Simulation summary

Compound & Space group & Case & Functional & Remark & Result \\
\hline
gaseous MoCl4(PMe3) & - & name: tetrachloro(trimethylphosphine)molybdenum & ωB97X-D3(BJ) & - & maximum Hirshfeld N$_α$ − N$_β$ on one Cl atom 0.14; Hirshfeld spin on the P(CH3)3 fragment 0.04 \\
Cu & Fm-3m & F-O pair (F on Cu's site and interstitial O), 108-site supercell, 3.26 Å apart, sharing 1 host neighbour, O beside 6 Cu & RPBE on rescaled r²SCAN geometries & not checked against measurements; the interaction reaches far, so further shells and periodic images may matter & E$_b$ (positive if bound) 0.058 eV \\
CoGa3 & P42/mnm & r2SCAN structure & r²SCAN + spin-orbit coupling + Boltzmann transport with a constant mean free path & not checked against measurements & relative resistivity change in a transverse magnetic field (orbital effect, averaged over three axes, B times mean free path of 100 T nm) 2.5 %; relative resistivity change in a transverse magnetic field (orbital effect, averaged over three axes, B times mean free path of 1000 T nm) 76 %; orbital contribution to the longitudinal magnetoresistance at Bλ = 100 T nm, averaged over x, y and z 1.7 %; orbital contribution to the longitudinal magnetoresistance at Bλ = 1000 T nm, averaged over x, y and z 36 % \\
gas-phase dissociative ionization e⁻ + MgCp(NCO) → MgCp + NCO⁺ + 2 e⁻ & - & - & PBE0-D3(BJ)//ωB97X-D3(BJ) & not checked against measurements & thermodynamic threshold (T = 0 K) 16.45 eV \\
gaseous TiF3(NH2) & - & name: amidotrifluorotitanium & CCSD(T)//ωB97X-D3(BJ) & not checked against measurements & vertical IP 10.94 eV; adiabatic IE 10.18 eV; vertical electron affinity 0.35 eV; adiabatic electron affinity EA_ad 1.17 eV \\
reaction Ru(tmm)(CO)3* + O* → Ru(tmm)(CO)2* + CO2* on Ru(10-11) & - & tmm: trimethylenemethane & optB88-vdW//rev-vdW-DF2 & this method puts whole depositions too far uphill & reaction energy relative to isolated adsorbed species, without coadsorbate interactions 0.39 eV \\
InGaZnO$_4$ (indium gallium zinc oxide) & P2/m & P on the O site (P$_{O}$), Ga and Zn ordered in rows, charge 0, spin 1/2, on the O site with 2 Ga and 2 Zn at a mean 2.03 Å, about Cs symmetry, nucleus: O with 1 Ga at 1.84 Å and 2 Zn at 1.95 to 1.98 Å, 2.87 Å from the atom with the most spin, mean of 2 alike & HSE & this charge is never the stable one & ¹⁷O isotropic hyperfine coupling constant -48.8 MHz; anisotropic ¹⁷O hyperfine coupling constant b (A∥ = a + 2b) -12.2 MHz; electric quadrupole interaction constant eQV_zz/h of O-17 4.68 MHz; η$_{EFG}$ 0.50; Voronoi atomic spin population ρ 0.075 electrons; integrated s spin density inside the atomic PAW sphere 0.006 electrons \\
gaseous YCl3(AsH3) & - & name: (arsine)trichloroyttrium & binary-encounter-Bethe (BEB) theory on Hartree-Fock orbitals with an ωB97M-V threshold & not checked against measurements; its ionization threshold is unsure; Hartree-Fock's electronic state may differ from DFT's & maximum total ionisation cross section by electron impact 18.0 Å²; energy of the electron-impact ionisation cross-section maximum 68 eV \\